| crystal | symmetry | system | functional | remark | result |
|---|---|---|---|---|---|
| Si(001)-(2×1):Cl with a single Ge atom directly beneath the reaction site | - | reaction H(g) + Cl* → HCl(g) (abstraction by a radical) at a surface Si atom, 2.36 nm² slab cell | HSE06-D3(BJ)//r2SCAN+rVV10 with a ωB97M-V cluster correction | r2SCAN+rVV10 missed its lab check on barriers | activation barrier (from the adsorbed state) 0.52 eV; transition-state energy (relative to the separated reactants) 0.54 eV; reverse barrier (from the adsorbed products) 1.02 eV; overall barrier (largest rise from any state to a later one, desorption included) 0.54 eV |
| Te diffusion along the Σ5 (210)[001] symmetric tilt grain boundary in fcc Ag | - | - | RPBE | the same calculation in r2SCAN missed its lab check | energy of the substitutional Te above the most stable state of Te there 0.00 eV; energy of the pair of substitutional Te and a vacancy on Ag sites above the most stable state of Te there 0.09 eV; energy of the Te interstitial or interstitialcy above the most stable state of Te there 0.22 eV |
| ferroelectric LN | R3c, no. 161 | In incorporated on the Nb sublattice (In_Nb) | r2SCAN | - | distance from the In atom to its nearest neighbour, O (charge +4) 2.02 Å; displacement of the In atom from the lattice site (charge +4) 0.47 Å; distance from the In atom to its nearest neighbour, O (charge +3) 2.03 Å; displacement of the In atom from the lattice site (charge +3) 0.43 Å; distance from the In atom to its nearest neighbour, O (charge +2) 2.02 Å; displacement of the In atom from the lattice site (charge +2) 0.25 Å |
| pristine Mo(110) against hydroxylated m-ZrO2(-111) carrying 4.5 μ-OH per nm² | - | initial uptake of MoO2Cl2 after the inhibitor butanal (100 Pa; a full layer wherever it stays), P_prec = 10 Pa | transition-state theory on rev-vdW-DF2//r2SCAN+rVV10 (no better than guessing on published processes) | this method missed its lab check on sticking probabilities; first steps on ideal surfaces, not a film's selectivity; this approach missed its lab check on selectivity; uptake on Mo(110) is rough; uptake on ZrO2 is rough | log10 of the uptake rate on Mo(110) over that on ZrO2 (250 °C) -13.5; log10 of the uptake rate on Mo(110) over that on ZrO2 (400 °C) -11.6 |
| InGaZnO4 quenched into the amorphous state at 3 K ps⁻¹ | - | In atom (with a share of the trapped electrons; neighbours O at 2.13, 2.21, 2.24, 2.27 and 2.47 Å; nearest metal In at 2.84 Å; 5.51 Å from the defect) at an O vacancy holding one H (charge -1; as H on metal; the missing O was bonded to 1 In, 1 Ga and 2 Zn; nearest metals Zn at 1.6 Å, Zn at 1.9 Å, Ga at 2.2 Å, In at 2.6 Å and Ga at 3.0 Å) | r2SCAN ΔSCF | not checked against measurements; a learned potential made the glass; metals trap two of the electrons, and in HSE06 such forms are almost never as stable as charge +1; without the cell's charged background, about 0.2 eV higher per unit of positive charge | core-level In 3d binding-energy shift (relative to its element's mean in the defect-free film) -0.57 eV |
| electron-attachment-induced NH2 loss from gas-phase Nb(NH2)4 giving Nb(NH2)3⁻ | - | - | r2SCAN-D4//ωB97X-D3(BJ) | not checked against measurements; a ground state's spin is unsure | thermochemical threshold energy at 0 K 3.68 eV |
| monoclinic zirconium oxide | - | Re incorporated on the Zr sublattice (Re_Zr), total spin moment of 3 μB in the 0 charge state and 2 μB in the -1 charge state | DD-r2SCAN | such values missed their lab check | relaxation energy (charge 0, from the geometry of charge -1) 0.85 eV; Huang Rhys factor (charge 0, from the geometry of charge -1) 14; effective phonon energy (charge 0, along the 0/-1 configuration coordinate) 54 meV; relaxation energy (charge -1, from the geometry of charge 0) 0.77 eV; Huang Rhys factor (charge -1, from the geometry of charge 0) 13; effective phonon energy (charge -1, along the 0/-1 configuration coordinate) 50 meV |
| amorphous HfO2 film surface carrying 6.7 fluorine atoms per nm² | - | ligand transfer F* + Si(CH3)4 → CH3* + SiF(CH3)3, which hands CH3 to a top Hf atom (originally bonded to 5 F and 1 O), lateral cell area of 1.19 nm² | ωB97M-V//r2SCAN+rVV10 | not checked against measurements; one patch of a glass that a learned potential made; the surface is metastable, as it has a lower form | adsorption energy before reaction (negative if bound) -0.71 eV; reaction energy (from the separated reactants to the separated products) 0.63 eV; reaction energy (from the separated reactants to the adsorbed products, before desorption) 0.12 eV; desorption energy of the gaseous product 0.51 eV |
| gaseous Ti(NEtMe)2 | - | name: bis(ethylmethylamido)titanium | ωB97M-V//ωB97X-D3(BJ) | spin-contaminated | change in the anion's energy on relaxing from the neutral's geometry -0.08 eV |
| adsorbate-free Mo(110) surface | - | ordered monolayer of the thiol C8H18S (R-SH → RS* + ½ H2, R = octyl), coverage 4.77 molecules nm⁻², 1 per surface cell | rev-vdW-DF2 | not checked against measurements | reaction energy per molecule (from the uncoated surface and the gas, negative if favourable) -3.06 eV; reaction energy per area (from the uncoated surface and the gas, negative if favourable) -14.6 eV/nm²; work function of the uncoated surface 4.83 eV |
| OH-terminated amorphous SiO2 (4.1 OH nm⁻²) | - | reaction O-[C3H9Si]* + Mo(NtBu)2(NMe2)2 → O-Mo(NtBu)2(NMe2)* + [C3H9Si]NMe2 (Mo(NtBu)2(NMe2)2 = bis(tert-butylimido)bis(dimethylamido)molybdenum) at a full inhibitor layer of (dimethylamino)trimethylsilane (bound by SiMe3(NMe2) + H* → SiC3H9* + C2H7N; 2.8 per nm²), less one molecule per cell,, lateral cell area: 1.45 nm² | ωB97M-V//r2SCAN+rVV10 | not checked against measurements; an unconfirmed saddle; one patch of a glass that a learned potential made; the slab has a lower form | transition-state energy (relative to the separated reactants) 1.16 eV; activation barrier (from the adsorbed state) 2.02 eV |
| bixbyite In2O3 | Ia-3 | B on In's site, on the 24d site with 6 O neighbours at a mean 2.19 Å, in the growth that favours it most, with chemical potentials relative to the elements of -2.19 eV for B and -0.02 eV for In | r2SCAN with HSE06 band edges | not checked against measurements | formation energy with Fermi level at valence band top (charge +3) 0.13 eV; formation energy with Fermi level at valence band top (charge +2) 0.71 eV; formation energy with Fermi level at valence band top (charge 0) 2.72 eV; formation energy with Fermi level in mid gap 2.72 eV |